Calculated properties

DFT-r2SCAN gives CaPr2Cu4P4 in P-3m1 an atomic volume of 19 Å3/atom.